Ca$_4$YIn$_5$(001) slab (P4/mmm), Ca termination above In, Ca, In, Ca, In and Y
functional: r2SCAN meta-GGA
work function: 2.76 eV

La$_3$Si$_2$(110) slab (P4/mbm), 2 La termination above La
functional: r2SCAN meta-GGA
work function: 2.67 eV

clathrate-I Ba$_4$Au$_3$Si$_{20}$(111) slab, Si termination above Ba and 3 Si
functional: r2SCAN meta-GGA
work function: 3.60 eV

Sr$_2$Pt$_3$AuGa$_4$(100) slab (P-4m2), SrPtAuGa$_2$ termination above SrPt$_2$Ga$_2$
functional: r2SCAN meta-GGA
work function: 3.82 eV